First-principles data

We ran PBEsol on HSE06 geometries on a Mg substitutional on Hf neighboring a Si substitutional on Hf (Mg_Hf–Si_Hf) in monoclinic hafnium dioxide (P2₁/c, no. 14) (charge -1, spin 1/2, about C1 symmetry, nucleus: Mg with 6 O at 2.06 to 2.30 Å, part of the defect, 3.1 Å from the atom with the most spin) (remark: this charge is never the stable one) and found that its ²⁵Mg nuclear quadrupole coupling constant is 8.25 MHz and its Voronoi atomic spin population ρ is 0.002 electrons. When Al on Mg's site next to a vacancy of Mg in MgO (Fm-3m) (charge 0, spin 1/2, about Cs symmetry, nucleus: Mg with 6 O at 2.04 to 2.14 Å, 2.14 Å from the atom with the most spin, mean of 2 alike) is calculated with PBEsol on HSE06 geometries (remark: HSE06, which gave the structure, may spread the hole too far; its structure isn't quite that of the measured centre), the ²⁵Mg nuclear quadrupole coupling constant is -2.19 MHz and the Voronoi atomic spin population ρ is -0.003 electrons.